Computed values

crystal	symmetry	case	functional	result
AuCuInGaTe2Se2	P1	-	PBE0	energy of mixing ΔE$_{mix}$ (reference states: AuCuInGaTe$_4$ and AuCuInGaSe$_4$, both in space group I$\bar{4}$) 10.19 meV atom⁻¹
HfNbCu	P4/nmm	-	PET-OMat-S (machine-learned potential)	lowest optical-branch frequency at the BZ center (negative for an imaginary mode) 58.03 1/cm
NbMoS$_3$Se	P3m1	-	r²SCAN+D3(BJ)	DOS within ~0.2 eV of E$_F$ 0.480 states/eV per atom
Zn$_2$OS	I$\bar{4}$2d	-3.6% equibiaxial strain in (100)	AM05	calculated E$_g$^dir 1.398 eV
nickel trialuminide (NiAl$_3$)	C2/m	+1% strain applied along the [100] axis	LDA	DOS within ~0.2 eV of E$_F$ 0.467 states/eV per atom; mean carrier speed at the Fermi energy 6.802 10⁵ m/s
In$_3$Ga$_2$P$_3$As$_2$	R3m	-	PBEsol+D3(BJ)	calculated bandgap 0.00 eV
scheelite calcium tungstate	-	+1% strain applied along the [001] axis	RS-DDH	calculated E$_g$^dir 6.736 eV
HfZr$_2$TiO$_8$	Pm	-	GGA-PBEsol	lowest optical-branch frequency at the BZ center (negative for an imaginary mode) 18.38 1/cm; one-third of the trace of the high-frequency dielectric tensor 3.412; isotropically averaged refractive index n(λ → ∞) 1.847
SrRu2S4O2	C2	+1% biaxial strain in the (001) plane	PBEsol+DMFT	highest long-lived on-site d-electron moment in the paramagnetic (PM) phase 0.251 Bohr magnetons; maximum instantaneous local moment of a d shell 1.660 Bohr magnetons; quasiparticle mass enhancement factor m*/m$_b$ 1.195
BiSbOS$_2$	Ima2	-	GGA-PBEsol	average volume per atom 20.7 Å³ per atom
Cu$_7$Te	Fm$\bar{3}$m	-	PET-MAD-S 1.6 (machine-learned potential)	incompressibility 117 GPa
Rh$_5$Pt	P4/mmm	-	r²SCAN	bulk resistivity at room temperature 6.7 μΩ-cm
BaGe$_2$Si$_2$	P$\bar{3}$m1	-	PET-OMat-S (machine-learned potential)	G$_{VRH}$ 20.28 GPa; aggregate Young's modulus Y (VRH) 52.77 GPa; elastic stiffness c11 64.74 GPa; elastic stiffness c12 41.54 GPa; elastic stiffness c13 31.84 GPa; elastic stiffness c33 59.98 GPa
rubidium niobate (RbNbO$_3$)	R3m	-	GGA-PBEsol	Γ-point frequency of the computational cell's topmost phonon branch 836.6 1/cm
LiCaZrAu	F$\bar{4}$3m	-	SCAN+rVV10	average volume per atom 20.8 Å³ per atom
Ca$_5$MgSSe$_5$	Cm	-	PET-OMat-S+D3(BJ) (machine-learned potential)	average volume per atom 24.0 Å³ per atom